Calculated properties

compound	space group	case	theory	remark	result
face-centered cubic Al(100) with one adsorbed N atom in each surface cell	-	128 Å² surface supercell	r²SCAN	-	mean Al-N bond length between added atoms and substrate 1.92 angstrom
Mo	#229	free-standing (111) slab, 0.73 nm thick,, 8 atomic planes, ordered array of 5.8 H adatoms per nm² on the upper surface	RPBE on rescaled r2SCAN geometries	not checked against measurements	E_ads per H atom (vs. ½ H₂, negative = exothermic, ZPE excluded) -0.63 eV
3C-SiC	#216	Ge_C, +2 charge state with 2 unpaired e⁻, excluding scattering by free carriers	PBEsol (partly with r2SCAN force constants) + T-matrix and Boltzmann transport	the same calculation in r2SCAN missed its lab check on dopants that give free carriers; the defect's scattering is probably a little low; leaves out scattering by the defect's spin or reorientation; may not be converged in the phonon mesh; rough, as its electronic state depends on the k-points	lattice thermal conductivity at room temperature for a defect concentration of 1 × 10¹⁷ cm⁻³ 478 W m⁻¹ K⁻¹; phonon thermal conductivity at room temperature and a defect density of 1 × 10¹⁸ cm⁻³ 447 W m⁻¹ K⁻¹; lattice thermal conductivity at room temperature for a defect concentration of 1 × 10¹⁹ cm⁻³ 339 W m⁻¹ K⁻¹; lattice heat conductivity for 1 × 10²⁰ defects per cubic centimetre at room temperature 173 W m⁻¹ K⁻¹
amorphous InGaZnO₄ with an O vacancy, quenched at a rate of 270 K/ps	-	-	r²SCAN	a learned potential made the glass; not checked against measurements; the RPA puts such levels lower in energy	standard deviation among samples of the (+2/0) adiabatic transition level, each charge's most stable site 0.19 eV
amorphous SiO₂ surface with an OH density of 4.1 nm⁻²	-	reaction C7H18NO2Si* + H* → C3H9N + C4H10O2Si* at a full inhibitor layer of (3-aminopropyl)triethoxysilane (bound by APTES + H* → SiC7H18NO2* + C2H6O; 1.4 per nm²), supercell area of 1.45 nm²	ωB97M-V//r2SCAN+rVV10	r2SCAN+rVV10 missed its lab check on layers' densities and losses; a higher saddle may lie on the way; one patch of a glass that a learned potential made; the saddle covers only part of the step; the slab has a lower form	E_a 2.76 eV
aqueous reaction in which a water molecule cleaves the Si-O bond of Si(OH)₃-OB(OH)₂ (model cluster for borosilicate glass)	-	in neat water with 3 additional explicit waters, associative route	LC-ωPBE-D3(BJ)/SMD//B3LYP-D4	this method missed its lab check; in ωB97M-V/SMD it lies below a neighboring minimum, so is no barrier from that side	G(TS1) − G(separated reactants) for Si–O formation at 25 °C 50.9 kJ mol⁻¹; G(TS3, Si-O breaking + H transfer) − G(separated reactants) at 25 °C 71.8 kJ mol⁻¹
Al adatom on the CsCl-type RhAl(211) surface with mixed Al/Rh termination	-	ideal, unreconstructed surface	RPBE	not checked against measurements; this ideal face wouldn't be stable in equilibrium	effective formation energy, measured from the perfectly stoichiometric bulk crystal at 300 °C 0.20 eV
attack of F⁻(aq) that cleaves the In–O linkage in In(OH)₂(H₂O)–OSi(OH)₃ (a molecular model of indium silicate)	-	with 3 extra explicit water molecules and 1 M etchant, route where the new group first attaches to the metal	LC-ωPBE-D3(BJ)/SMD//B3LYP-D4	this method missed its lab check; the change with temperature is unreliable; the metal has fewer neighbors than in many solids, so may react far more easily than its film; the metal may hold too few waters; ωB97M-V's barriers on metals are below measured ones; forms with a further bridge, which can be much lower, were left out	log10 of the reaction rate per bond in 1/s from the Eyring equation at 80 °C with 1 M etchant 8.1
a-InGaZnO (In:Ga:Zn = 2:1:1)	-	In atom (with a share of the trapped electrons; neighbours O at 2.09, 2.12, 2.19 and 2.53 Å; nearest metal In at 2.93 Å; 4.32 Å from the defect) at interstitial H (charge -1; as a hydroxyl; nearest metals Ga at 2.5 Å, Ga at 2.6 Å, In at 2.7 Å, In at 2.7 Å and In at 2.8 Å)	r²SCAN	a learned potential made the glass; metals trap two of the electrons, and in HSE06 such forms are almost never as stable as charge +1; includes a lasting rearrangement of the glass	sphere-projected s population difference for the same atom (defective minus defect-free) 0.07
CHOH(a) → CH(a) + OH(a) on the (110) face of CsCl-prototype RuSi terminated by both Ru and Si	-	-	rev-vdW-DF2	this method missed its lab check	energy barrier for the surface reaction from the adsorbed initial state 0.77 eV
gaseous Al(CH3)2Cl	-	10 Pa diluted in 100 Pa N₂	PBE0-D3(BJ)	not checked against measurements	lg of the equilibrium fraction of formula units occurring as monomers at 100 °C -2.3; lg of the equilibrium fraction of formula units occurring as monomers at 200 °C -0.4; lg of the equilibrium fraction of formula units occurring as monomers at 300 °C 0.0; lg of the equilibrium fraction of formula units occurring as monomers at 400 °C 0.0
antiparallel bilayer of InSe in AbbA CbbC stacking	-	site letters run upward through the stack, cations lowercase and anions uppercase	rev-vdW-DF2	not checked against measurements; sensitive to the choice of valence shells	energy relative to AbbA BaaB stacking -9.08 meV per unit cell; vertical distance between the nearest atomic planes of adjacent layers 2.940 angstrom
isolated neutral N–Ba atom pair	-	unrestricted formalism, lowest electronic state obtained	scalar-relativistic r2SCAN	-	net number of unpaired electrons at 1.8 Å 1
single NbOCl₂ sheet adopting the NbOI₂ crystal structure	-	at +4% strain along the metal-oxygen chain axis with the other axis held, in a form with no polar shift, on the polar form's lattice	LDA	not checked against measurements	energy referenced to the polar configuration 215.34 meV per 8-atom cell
gas-phase reaction e + CHClBrI → CHClBr + I⁺ + 2e	-	-	ωB97M-V//ωB97X-D3(BJ)	-	thermochemical threshold E_th(0 K) 12.15 eV
N₂ on the bare (111) surface of bixbyite Y₂O₃	-	not dissociated, surface concentration 0.52E14 cm-2	RPBE-D3//r2SCAN+rVV10	-	energy of adsorption, negative when adsorption is favorable -0.23 eV
gas-phase reaction Hacac → CH3CCC(CH3)O + H2O	-	Hacac: acetylacetone (enol)	transition-state theory on PBE0-D3(BJ) with Lindemann falloff	the same calculation in ωB97M-V missed its lab check on main-group rates	log10 k(T, p) in s⁻¹ for T = 300 °C, p = 100 Pa, bath gas N₂ -20.2
gaseous CoF(OH)	-	name: fluoro(hydroxo)cobalt	B2GP-PLYP-D3(BJ)//ωB97X-D3(BJ)	not checked against measurements; an electronic state is unsure	adiabatic IP 10.16 eV
bare Cu(100)	-	etch step CF4(g) → CF3 (on 1 Cu) + F (on 2 Cu) (CF4 breaking its C-F bond), 1.01 nm² cell	r2SCAN+rVV10	-	ΔE_ZPE for the barrier measured from the adsorbed state -0.10 eV; zero-point energy correction to the transition-state energy, relative to the separated reactants -0.09 eV; ZPE contribution to the adsorption energy of the unreacted adsorbed state 0.01 eV; change in zero-point energy from the separated reactants to the product -0.08 eV
B1-MgO/B1-BeO (111) superlattice	-	4 and 2 cation planes in turn, stress-free, space group Cm, pseudocubic axes a ≤ b ≤ c	LDA	not checked against measurements; the rock-salt cell is partly reconstructed; functionals give different space groups	lattice parameter along the a axis 3.853 angstrom; lattice constant b 4.196 angstrom; c-axis length 4.229 angstrom; formula-unit volume 17.05 Å3; max(abs(α − 90°), abs(β − 90°), abs(γ − 90°)) 4.0 deg
polar orthorhombic Hf₀.₅Zr₀.₅O₂ (space group 29) with cation-site Al at 6.25% and compensating O vacancies on 1.56% of the O sublattice	-	zero external stress, random alloy modelled by one Hf₁₅Zr₁₅Al₂O₆₃ SQS	PBEsol	not checked against measurements	ε_∞ (mean) 5.21
step TaH(CH₃)₃Cl* + H* → Ta(CH₃)₃Cl* + H₂* on Al₃Ta(110) with Al termination	-	-	RPBE//rev-vdW-DF2	the saddle is only one stage's, and another may be higher; DFT didn't follow the whole path	reaction barrier referenced to the separately adsorbed reactants 0.82 eV
gaseous MoOCl2I	-	-	ωB97X-D3(BJ)	-	molecular dipole moment 0.31 D
protonolysis reaction HfF₄(g) + N₂H₄(g) → Hf(NH₂NH)F₃(g) + HF(g)	-	-	ωB97X-D3(BJ)	-	new Hf–N bond length in the first product 2.03 angstrom; Mayer bond order of the new Hf-N bond in the first product 1.26; Hf Hirshfeld charge (first product) 0.89 e; length of the newly formed H–F bond in the second product 0.93 angstrom; MBO(H–F) for the new bond in the second product 0.97
H:Si₀.₅Ge₀.₅(100)-2×1 (two H per dimer, one on each atom)	-	reaction Si-H* + ZrCl4 → Si-ZrCl3* + HCl (ligand exchange on a hydrogen-ended surface), surface supercell of 1.22 nm²	r2SCAN+rVV10	one random arrangement of the alloy	d(H–Cl) at the TS (bond formed) 1.35 angstrom; d(Zr–Si) at the TS (bond formed) 2.76 angstrom; R(Si-H) in the transition-state geometry, bond broken 2.27 angstrom; R(Zr-Cl) in the transition-state geometry, bond broken 2.80 angstrom; lower bound on the magnitude of the imaginary frequency at the transition state 270 cm⁻¹
alpha-Al2O3	R-3c	C on O's site next to a vacancy of O, in its lowest form at each charge	HSE06	not checked against measurements	minimum principal component of the elastic dipole tensor for q = 0 (positive = expansive) 2.1 eV; middle principal value of the elastic dipole tensor P_ij at q = 0 (positive = expands the crystal) 17.9 eV; largest eigenvalue of the defect force-dipole tensor at charge 0 (positive when the defect expands the lattice) 19.0 eV
single Co adatom on 1 ML pseudomorphic Rh/Ru(0001)	-	-	RPBE	not checked against measurements; the added element's arrangement is assumed	E_a for hopping along the fast-diffusion direction 0.166 eV
α-SnO	#129	Pdᵢ	HSE06	a lower state may be missing; a further charge may be stable; this method missed its lab check	sole stable charge state 0.00 e
a-InGaZnO (In:Ga:Zn = 4:2:3)	-	O atom (bonded to 1 In and 3 Zn; 2.95 Å from the defect) at an O vacancy (charge +2; the missing O was bonded to 1 In, 1 Ga and 1 Zn; nearest metals Zn at 2.2 Å, In at 2.2 Å, Ga at 2.3 Å, Zn at 3.3 Å and In at 3.4 Å)	LAK on r2SCAN geometries	such values missed their lab check; a learned potential made the glass; the sign means little, as η is near 1	¹⁷O NMR quadrupolar coupling parameter C_Q 1.76 MHz
gaseous MnF4⁺	-	triplet, cation of: manganese tetrafluoride	ωB97X-D3(BJ)	-	Hirshfeld partial charge on manganese 0.93 e; q_Hirshfeld per F atom 0.02 e; Hirshfeld spin on Mn 1.71; Hirshfeld spin population on each F atom 0.07
the reaction CoH(PF3)4* → Co(PF3)4* + H* on Co/Si-terminated CoSi(100)	-	-	RPBE//rev-vdW-DF2	this method puts whole depositions too far uphill	reaction energy at infinite separation of the adsorbed species 0.02 eV
anatase TiO₂ supercell of 12 formula units with 2 Ti replaced by Dy and 1 O vacancy	-	lowest-energy configuration found, zero stress, space group P1, axes of the ideal anatase cell with a ≤ b	PBEsol	the same calculation in r2SCAN+rVV10 missed its lab check; the anatase cell is partly reconstructed; the cell is polar, so this may be a frozen ferroelectric's response	soft TO mode frequency for E ∥ a 187 cm⁻¹; frequency of the b-polarised soft phonon 125 cm⁻¹; wavenumber of the soft transverse optical phonon polarised along c 297 cm⁻¹; a-axis soft-mode contribution normalized to the a-axis ionic dielectric constant 0.06; b-axis soft-mode contribution normalized to the b-axis ionic dielectric constant 0.11; fraction of the c-axis ionic permittivity due to the soft mode 0.11